Computed values

Mg4Pd5Au in P4/mmm, (110) surface, 4.5 Å film by DFT (PBEsol) (remark: doubtful) -> density of states within about 0.2 eV of the Fermi level 0.297 states/eV per atom
Ag4Cu in C2/c, (001) surface, 4.6 Å film by DFT (PBEsol) -> surface energy 1.05 J/m2